DFT results

Crystal  Symmetry  Case  Theory  Remark  Result
EuCl2  Pnma  neutral Eu vacancy, 24-atom cell  DD-r2SCANH  -  net spin moment of the cell 47 μB; largest spin moment on one atom 6.744 μB
cubic NbOsSb  F-43m  neutral native Os interstitial, periodic cell with 24 atoms  LAK  doubtful: the moment doesn't fit the electron count, so bands are partly filled on this k-mesh  net spin moment of the cell 1.778 μB; largest spin moment on one atom 0.222 μB
brownmillerite C2A  -  substitutional Zr impurity at the Al site (4-fold site), sublattice concentration 1/8  LDA  -  net spin moment of the cell 0.999 μB; largest spin moment on one atom 0.320 μB
orthorhombic-II hafnium dioxide  -  substitutional Gd impurity at the Hf site, x_Gd = 6.25%  TM  doubtful  net spin moment of the cell 6.12 μB; largest spin moment on one atom 6.711 μB
tetragonal iron digermanide (FeGe2)  I4/mcm  substitutional Cr impurity at the Ge site, sublattice concentration 1/16  HSE06  doubtful  net spin moment of the cell 18.42 μB
alpha-NiMoO4  C2/m  Se substituting for Mo (site 2 of 2), 1 in 4  LDA+U  -  net spin moment of the cell 8 μB; largest spin moment on one atom 1.701 μB
Ba3V2O8  R-3m  Mg substituting for V, 1 in 4  r2SCAN+rVV10  -  net spin moment of the cell 3 μB; largest spin moment on one atom 0.811 μB
rhombohedral ordered Mg0.25Hg0.25Zn0.5S  R3m  substitutional I impurity at the S site (next to 1 Hg and 3 Mg), sublattice concentration 1/16  r2SCAN+D4  doubtful  net spin moment of the cell 0.333 μB; largest spin moment on one atom 0.033 μB
rhombohedral Co3Al3Si  R-3m  substitutional Ga impurity at the Si site, sublattice concentration 1/4  GGA-PBEsol  doubtful  net spin moment of the cell 3.675 μB
orthorhombic SrCaMnSe3  Cmcm  substitutional Cl impurity at the Se site (6-fold site), sublattice concentration 1/18  r2SCAN+rVV10  not the ground state  net spin moment of the cell 29 μB; largest spin moment on one atom 4.273 μB
LiTl2GaF6  P-3m1  neutral F vacancy, 30-atom cell  GGA-PBEsol  -  net spin moment of the cell 1 μB; largest spin moment on one atom 0.126 μB
orthorhombic CaInCl3  Cmcm  substitutional Pb impurity at the In site, sublattice concentration 1/6  LDA  -  net spin moment of the cell 1 μB; largest spin moment on one atom 0.252 μB
tetragonal Cu4CrSe4  I-42m  substitutional In impurity at the Cr site, sublattice concentration 1/4  HSE06  -  net spin moment of the cell 5.1 μB; largest spin moment on one atom 3.110 μB
cubic ordered Sr0.75Ca0.25O  Pm-3m  substitutional P impurity at the O site (next to 2 Ca and 4 Sr), sublattice concentration 1/16  mBEEF  -  net spin moment of the cell 0.999 μB; largest spin moment on one atom 0.342 μB
monoclinic GdH2O2Cl  P2_1/m  substitutional La impurity at the Gd site, sublattice concentration 1/4  GGA-PBEsol  -  net spin moment of the cell 21 μB; largest spin moment on one atom 6.889 μB
tetragonal Cd2HgSTe2  I-4m2  substitutional Sb impurity at the S site, sublattice concentration 1/5  LDA  doubtful  net spin moment of the cell 0.171 μB; largest spin moment on one atom 0.082 μB
tetragonal potassium tetrafluoropalladate(II) (K2PdF4)  P4/mmm  neutral Pd vacancy, periodic cell with 28 atoms  r²SCAN  doubtful: the moment doesn't fit the electron count, so bands are partly filled on this k-mesh  net spin moment of the cell 1.665 μB; largest spin moment on one atom 0.308 μB
triclinic silicon dioxide (SiO2)  P1  neutral interstitial Fe, periodic cell with 48 atoms  GGA-PBEsol  -  net spin moment of the cell 4 μB; largest spin moment on one atom 3.220 μB
rhombohedral Mg2Zn5S6Se  R3m  substitutional In impurity at the Zn site (site 5 of 5), sublattice concentration 1/15  HSE06  doubtful  net spin moment of the cell 0.500 μB; largest spin moment on one atom 0.172 μB
trigonal Sr2CaO3  P-3m1  substitutional Rb impurity at the Sr site, sublattice concentration 1/8  LDA  doubtful: the moment doesn't fit the electron count, so bands are partly filled on this k-mesh  net spin moment of the cell 0.743 μB; largest spin moment on one atom 0.081 μB
rhombohedral Hf5ZrVN7  R3m  substitutional C impurity at the N site (site 5 of 7), x_C = 4.76%  r²SCAN  doubtful  net spin moment of the cell 5.525 μB
hexagonal InGaO3  -  substitutional vanadium impurity at the Ga site, sublattice concentration 1/6  GGA-PBEsol  doubtful: the moment doesn't fit the electron count, so bands are partly filled on this k-mesh  net spin moment of the cell 1.873 μB; largest spin moment on one atom 1.306 μB
Cd6Hg2PS7  Cmm2  middle pair  GGA-PBEsol  doubtful  net spin moment of the cell 0.428 μB; largest spin moment on one atom 0.080 μB
Na2MgZrSe4  P2/m  neutral Mg interstitial, 32-atom cell  r²SCAN  -  net spin moment of the cell 0.001 μB; largest spin moment on one atom 0.000 μB
monoclinic RbCaBrI2  P2_1/m  substitutional S impurity at the Br site, sublattice concentration 1/6  LDA  -  net spin moment of the cell 1 μB; largest spin moment on one atom 0.808 μB
ferroelectric LiTaO3  R3c  Sc substituting for Ta, 1 in 14  PBEsol+SOC  -  net spin moment of the cell 1.998 μB; largest spin moment on one atom 0.431 μB; largest orbital moment on one atom, in size 0.003 μB
SrV2O5  Pmmn  Fe substituting for V, 1 in 8  LDA+U  doubtful: the moment doesn't fit the electron count, so bands are partly filled on this k-mesh  net spin moment of the cell 3.635 μB; largest spin moment on one atom 3.978 μB
Rb2SeCl6  Fm-3m  neutral Rb interstitial, 36-atom cell  r²SCAN  -  net spin moment of the cell 1 μB; largest spin moment on one atom 0.419 μB
Li7TaO6  R3  Zn substituting for Li (site 2 of 3), 1 in 14  r2SCAN+D3(BJ)-ATM  -  net spin moment of the cell 1 μB; largest spin moment on one atom 0.110 μB
3R β-CuCNS  R3m  Fe substituting for Cu, 1 in 8  GGA-PBEsol  -  net spin moment of the cell 3 μB; largest spin moment on one atom 2.240 μB
monoclinic NaLa2TlTe4  P2/m  substitutional Cd impurity at the Tl site, sublattice concentration 1/4  r2SCAN+rVV10  doubtful  net spin moment of the cell 0.952 μB
GaAl3B2P6  C2  Si substituting for P (next to 2 Al and 2 B), 1 in 18  r²SCAN  -  net spin moment of the cell 1 μB; largest spin moment on one atom 0.158 μB